PBEsol run on CaRu₂O₆ (space group P-31m), (11-20) slab, film thickness 5.2 Å finished: EA = 4.4 eV
HSE06 run on CaB2SnO6 (space group R-3), neutral B vacancy, 40-atom cell finished: theoretical HOMO-LUMO gap = 2.435 eV, total magnetic moment per cell = 3 Bohr magnetons, largest on-site spin moment = 0.839 Bohr magnetons
r²SCAN run on Ti₃Ru₈Al₅ (space group I4mm), neutral Ru-site vacancy (site 4 of 4), calculated in a cell of 32 atoms finished: average outward breathing displacement of the defect's nearest neighbours = 0.008 angstrom, largest host-atom relaxation distance = 0.021 angstrom
r²SCAN run on MnCoPtAl (space group F-43m), (110) slab, film thickness 8.4 Å finished: electron work function = 4.8 eV
BLYP run on RbKCa₂Sb₂ (space group P4mm), Ba dopant on a Rb site, 1-in-4 replacement (remark: doubtful: it includes the strain energy of another functional's geometry) finished: substitution energy = 0.3 eV
LDA run on ScOI, S dopant on an O site (site 2 of 2) in a sheet, 1-in-8 replacement (remark: doubtful) finished: EA = 4.3 eV
r2SCAN+rVV10 run on InPO₄ (space group I4₁/amd), Pb dopant on an In site, 1-in-8 replacement finished: total magnetic moment per cell = 1 Bohr magnetons, largest on-site spin moment = 0.297 Bohr magnetons
r2SCAN+D3(BJ) run on Pd3Ag13 (space group Amm2), Zn substituting for Pd (next to 11 Ag and 1 Pd), 1 in 6 finished: substitution energy = 0.3 eV
r2SCAN+rVV10 run on YFeC (space group P4₂/mmc), Mn dopant on a Fe site, 1-in-8 replacement (remark: doubtful: the cells may be in different spin or electronic states, so their differences needn't come from the stated change) finished: density of states within about 0.4 eV of the Fermi energy = 0.507 states/eV per atom, spin polarization near the Fermi level = -39.44 %, total magnetic moment per cell = 13.35 Bohr magnetons
r2SCAN+rVV10 run on double perovskite Ca₂CoTeO₆ finished: CBM effective mass = 2.50 m_e
LDA run on LaIr2Ge2 (space group P4/nmm), neutral Ge vacancy (5-fold site), 30-atom cell finished: density of states within about 0.4 eV of the Fermi energy = 0.558 states/eV per atom
PBEsol run on YFe₄Sn₆ (space group I-42m) finished: density of states within about 0.4 eV of the Fermi energy = 0.871 states/eV per atom, spin polarization near the Fermi level = -28.20 %, largest on-site spin moment = 0.303 Bohr magnetons
PBEsol+D3(BJ) run on alpha-Li₃Sb, neutral Li-site vacancy (11-fold site), biaxial ε∥ = +2.4% on (0001), 24 atoms/cell (remark: doubtful) finished: total magnetic moment per cell = 0.000 Bohr magnetons, largest on-site spin moment = 0.000 Bohr magnetons
r²SCAN run on La2Ni3GaGe4 (space group P-4m2), neutral Ge-on-Ni antisite (4-fold site), 30-atom cell finished: average outward breathing displacement of the defect's nearest neighbours = 0.145 angstrom, largest host-atom relaxation distance = 0.182 angstrom
PBEsol run on inverse perovskite Ca₃TlN, Na dopant on a Ca site, 1-in-24 replacement (remark: doubtful) finished: density of states within about 0.4 eV of the Fermi energy = 0.670 states/eV per atom
HSE06 run on CaMgIn (space group P4/nmm), (100) surface, 13.3 Å film finished: theoretical bandgap = 0.0 eV